crystal & space group & system & theory & remark & result \\
\hline
Ge(100)-(2×1), with one Cl on each dimer atom, after replacing 6.3 Cl per nm² by F & - & reaction Cl(surface) + HF(g) → F(surface) + HCl(g), 1.28 nm² cell & HSE06//r2SCAN+rVV10 & r2SCAN+rVV10 missed its lab check on metals & mean reaction energy (from zero up to this coverage) 0.34 eV; mean reaction energy (from 4.7 per nm² up to this coverage) 0.35 eV \\
amorphous GaZnO_x (Ga/Zn = 1/5) & - & O atom (bonded to 4 Zn; 3.84 Å from the defect) at an O vacancy (charge +2; the missing O was bonded to 4 Zn; nearest metals Zn at 2.3 Å, Zn at 2.4 Å, Zn at 2.6 Å, Zn at 3.3 Å and Zn at 3.4 Å) & r2SCAN & not checked against measurements; a learned potential made the glass; without the cell's charged background, about 0.2 eV higher per unit of positive charge; with the core hole its sign may differ & initial-state O 1s binding-energy shift (relative to its element's mean in the defect-free film) 0.65 eV; initial-state O 1s binding-energy shift (relative to the same atom without the defect) 0.08 eV \\
monoclinic zirconium dioxide & No. 14 & (Ti_Zr–Hf_Zr) defect complex, charge 0, atom: O with 2 Zr at 2.13 Å, 1 Hf at 2.20 Å and 1 Ti at 2.34 Å, 2.2 Å from the defect & HSE06 ΔSCF on r2SCAN geometries & such values missed their lab check & core-level O 1s binding-energy shift (relative to the same site in the perfect crystal) -0.23 eV; core-level O 1s binding-energy shift (relative to the mean over O's sites in the perfect crystal) 0.02 eV \\
MFM capacitor at V = 0 (film: Pca21 HfO2 (111), both electrodes: Ru (0001)) & - & single-domain film of 10 cation planes, atomically sharp contacts to hcp ruthenium strained to match it, polarization with respect to the cubic fluorite phase & LDA on r2SCAN+rVV10 geometries & the same calculation in r2SCAN+rVV10 missed its lab check; includes any change in the interface's bonding & change in the electron barrier on polarization switching (pointing away from the electrode minus toward it) -0.24 eV \\
α-aluminum oxide & - & (Si_Al–Cl_O) defect complex, charge -1, spin 1/2, about C1 symmetry, nucleus: O with 4 Al at 1.87 to 1.98 Å, 2.72 Å from the atom with the most spin & HSE06 & - & isotropic ¹⁷O hyperfine coupling a -23.4 MHz; axial ¹⁷O hyperfine coupling b (A∥ = a + 2b) -2.97 MHz; quadrupole coupling eQVzz/h of ¹⁷O 2.59 MHz; field-gradient asymmetry η 0.49; net spin on the atom (in its Voronoi cell) 0.021 electrons; net s spin on the atom (in its PAW sphere) 0.003 electrons \\
Hf0.5Zr0.5O2:(Sc,F) in the polar Pca2₁ phase, 3.12% cation-site Sc and 1.56% anion-site F & - & fully relaxed, single Zr16Hf15ScO63F SQS & LDA & not checked against measurements & Hill bulk modulus 230 GPa; Hill shear modulus 114 GPa \\
HCN adsorbed on Ir(100) & - & - & rev-vdW-DF2 & this method missed its lab check & adsorption energy (negative if bound) -2.28 eV; formation energy (against CH4(g), NH3(g) and H2(g)) 0.93 eV \\
hydrogen diffusion along the CSL heterointerface of Mo(110) and Ru(0001) & - & 15:16 surface unit cells, twist angle 24.7°, in-plane strain in Ru of 3% and 0.9% & PBEsol & the same calculation in r2SCAN missed its lab check; an idealized interface & segregation energy from its most stable site in bulk Mo (negative if bound) -0.55 eV \\